- hexagonal lithium peroxide: PBE formation energy from the elements -1.44 eV/atom [lab value: formation enthalpy = -632.62 kJ/mol for Li2O2 (hexagonal, 298 K)]
- GaAlO3, film with its surfaces parallel to the (100) planes, about 12 Å thick, orientation given in the ordered crystal's axes, with indium in place of the outermost aluminum: PBE valence band maximum below the vacuum level 6.61 eV